ScTaCl₈ (#3), +6.75% shear, axes [010] and [100] by DFT-LDA -> strain energy 4.549 meV/atom, stress in shear 0.954 GPa